Computed values

GGA-PBEsol run on Cs2RbSbF6 (Fm-3m) finished: frequency of the lowest Γ-point optical mode (negative values denote imaginary frequencies) = -74.25 cm⁻¹, ⟨ε∞⟩ = 2.471, n∞ (orientational average) = 1.572, birefringence Δn (ne − no) = 0.000